Computed values

Ta2AuAl in P4/mmm, (110) surface, 4.0 Å film by HSE -> calculated energy band gap 0.00 eV
MgLaRu in P31m, #157, neutral H interstitial defect (H$_{\mathrm{i}}$), vs. pure elements, 27 atoms/cell by GGA-PBEsol -> formation energy -0.74 eV
SrMgZn2 in R-3m, (11-20) surface, 9.2 Å film by GGA-PBEsol -> E$_{surf}$ 0.74 J m-2
La$_{2}$ZnPtO$_{6}$ (11-20) surface in R-3, #148, slab thickness = 8.5 Å by WC -> E$_{vac}$ − E$_{CBM}$ 4.58 eV
UCu$_{2}$As$_{2}$ (11-20) surface in P-3m1, #164, slab thickness = 6.0 Å by PBEsol+SOC -> E$_{surf}$ 1.22 J m-2
UAsS in P4/nmm by HSE (remark: doubtful: it includes the strain energy of another functional's geometry) -> formation energy per atom -1.53 eV per atom
BaSrBiAt (11-20) surface in R3m, #160, slab thickness = 10.0 Å by r²SCAN+D4+SOC (remark: doubtful: it includes the strain energy of another functional's geometry) -> E$_{surf}$ 0.54 J m-2
Co4Pt3Pd2Ni in P4/mmm, (110) surface, 3.8 Å film by GGA-PBEsol -> net spin moment 1.09 Bohr magnetons per atom
Hf$_{2}$InB$_{2}$ in Cmmm, #65 by PET-MAD-S 1.6 (machine-learned potential) (remark: doubtful: it relaxed to a cell whose proportions differ from the given one's by over 8%) -> lowest optical phonon frequency at Γ (imaginary shown as negative) 64.95 1/cm
BaCa$_{3}$Pd (10-10) surface in P6$_{3}$/mmc, #194, slab thickness = 21.1 Å by optB88-vdW (remark: doubtful: it includes the strain energy of another functional's geometry) -> E$_{surf}$ 0.43 J m-2
Ni$_{4}$Zn (100) surface in I4/m, #87, slab thickness = 8.3 Å by r²SCAN -> E$_{surf}$ 2.35 J m-2
zircon-type hafnium silicate, substitutional Na impurity at the Hf site (NaHf), 1/6 substitution by PBEsol+SOC (remark: doubtful: the moment doesn't fit the electron count, so bands are partly filled on this k-mesh) -> net spin magnetisation per cell 2.783 μ_B, largest local magnetic moment (spin contribution) 0.404 μ_B, maximum absolute local orbital moment 0.003 μ_B
Y$_{4}$AgSeS$_{2}$ in P2/m, #10, neutral antisite Se on the S sublattice (SeS) (site 1 of 2), vs. pure elements, 32 atoms/cell by HSE (remark: doubtful: it includes the strain energy of another functional's geometry) -> formation energy 0.41 eV
rubidium pentafluoroantimonate in Cmcm, #63 by r²SCAN+D4 (remark: doubtful) -> hole effective mass (harmonic mean over directions) 7.238 m₀
cobalt distannide in I4/mcm, #140, substitutional Pd impurity at the Co site (PdCo), 1/8 substitution by r²SCAN -> ΔE$_{sub}$ -1.00 eV
Ba$_{6}$IrPtAu$_{2}$ in R3, #146, substitutional Hg impurity at the Au site (HgAu) (site 2 of 2), 25% Hg substitution by DFT-LDA -> D(E) averaged from about 0.4 eV below to about 0.4 eV above E$_{F}$ 0.676 states/eV per atom
HfTiS$_{2}$Se$_{2}$ in C2/m, #12, substitutional N impurity at the S site (NS), 1/12 substitution by PET-MAD-S 1.6+D3(BJ) (machine-learned potential) -> ΔE$_{sub}$ 1.03 eV
MgHfZrAg in P4mm, (110) surface, 8.9 Å film by r²SCAN -> E$_{surf}$ 1.60 J m-2
MgBeSn$_{2}$As$_{4}$ (100) surface in I-4, #82, slab thickness = 14.4 Å by HSE -> E$_{vac}$ − E$_{CBM}$ 3.54 eV
CaIrNiP$_{2}$ in I-4m2, #119 by PET-OMat-S (machine-learned potential) -> formation energy per atom -0.78 eV per atom
Lu$_{2}$SbPO$_{8}$ in P-42m, #111 by GGA-PBEsol (remark: doubtful: the cell and its end members may not have kept one structure) -> enthalpy of mixing ΔH$_{mix}$ from the P4/nbm end members LuPO$_{4}$ and LuSbO$_{4}$ 41.89 meV/atom
Cd$_{4}$ZnSeTe$_{4}$ (010) surface in Cm, #8, slab thickness = 6.7 Å by PET-MAD-S 1.6 (machine-learned potential) -> E$_{surf}$ 0.33 J m-2
ordered Ge$_{0.75}$Si$_{0.25}$C in Pm, #6, neutral antisite C on the Ge sublattice (CGe) (1-fold site), 32-site supercell by GGA-PBEsol -> D(E) averaged from about 0.4 eV below to about 0.4 eV above E$_{F}$ 0.233 states/eV per atom
La$_{2}$RuN$_{3}$ in Immm, #71, neutral La vacancy (VLa), 30-site supercell by r²SCAN -> D(E) averaged from about 0.4 eV below to about 0.4 eV above E$_{F}$ 0.663 states/eV per atom